Simulation summary

HSE06 run on SnSi₂O₆ (C222, #21), at 2 GPa finished: calculated band gap Eg = 5.2 eV